DFT results

Ta4Au2CN (space group P-3m1); r²SCAN; interband ε2 (0.5 eV): 56; interband ε2 (0.75 eV): 29; interband ε2 (1 eV): 20; interband ε2 (1.25 eV): 22; interband ε2 (1.5 eV): 25; interband ε2 (2 eV): 22